With r2SCAN+rVV10, we obtain for LuRhO3 (space group Pnma) a net magnetic moment μ of 0.0 μB per atom.